Simulation summary

GaMgAgSe3 (space group Cm, No. 8) was studied in HSE06, where its calculated band gap equals 1.26 eV.
Within HSE06, GaSiS (space group R-3m, No. 166) is found to have a calculated band gap of 1.85 eV.